Calculated properties

| Formula | Theory | Remark | Hole barrier [eV] |
|---|---|---|---|
| HfO₂/Mn₃Co interface | r2SCAN with HSE06 band edges | a learned potential made the glass; doubtful | 3.719 |
| HfSiO₄/Pt₃Y interface | r2SCAN with HSE06 band edges | a learned potential made the glass; doubtful | 4.292 |
| SiO₂/Mo₃Ga interface | r2SCAN with HSE06 band edges | a learned potential made the glass; doubtful | 5.095 |
| ZrO₂/crystalline WZrC₂ interface | r2SCAN with HSE06 band edges | a learned potential made the glass; doubtful | 3.913 |
| ZrO₂/IrW interface | r2SCAN with HSE06 band edges | a learned potential made the glass; doubtful | 3.574 |
| HfSiO₄/crystalline Nb₃Au interface | r2SCAN with HSE06 band edges | a learned potential made the glass; doubtful | 4.475 |
| crystalline NbTaN2 on amorphous HfSiO4 with 2 O/nm² between them | r2SCAN with HSE06 band edges | a learned potential made the glass; doubtful | 4.331 |
| amorphous Mg0.5Ta0.5O1.27N0.32 on 4H-SiC | r2SCAN with hybrid band edges | a learned potential made the glass | 1.619 |
| Zr₀.₉Al₀.₁O₁.₉₅/4H-SiC interface | r2SCAN with hybrid band edges | a learned potential made the glass | 2.078 |
| amorphous Ti0.6B0.4O1.8 on GaN | r2SCAN with hybrid band edges | a learned potential made the glass | 1.204 |
| Pnma PtGe(001) on P4/nmm BiOF(001) | r2SCAN+rVV10 with HSE06 band edges | this method failed a lab check: a barrier's change between two metals on one substrate | 3.84 |
| SiO₂/MoTi interface | r2SCAN with HSE06 band edges | a learned potential made the glass; doubtful | 5.372 |
| largely disordered AgPb on amorphous ZrO2 | r2SCAN with HSE06 band edges | a learned potential made the glass; doubtful | 3.71 |
| Zr3Co on amorphous SiO2 | r2SCAN with HSE06 band edges | a learned potential made the glass; doubtful | 5.647 |
| amorphous Hf0.7Sc0.3O1.85 on GaN | r2SCAN with hybrid band edges | a learned potential made the glass | 1.112 |
| largely disordered AuZr on amorphous Al2O3 with 7 O/nm² between them | r2SCAN with HSE06 band edges | a learned potential made the glass; doubtful | 4.485 |